First-principles data

Crystal & System & Method & Remark & Surface stress component parallel to the 7.33 Å lattice vector (positive = tensile) [N/m] & Surface stress σs perpendicular to the 7.33 Å cell vector (negative if compressive) [N/m] & Absolute in-plane shear surface stress parallel to the 7.33 Å cell edge [N/m] \\
\hline
isolated slab with 5 metal-atom layers built from bulk P21/c ZrO2 in the (111) orientation & 4 H2O adsorbed on each surface per 49 Å² cell & r2SCAN+rVV10 & not checked against measurements & 1.25 & -0.61 & 0.39 \\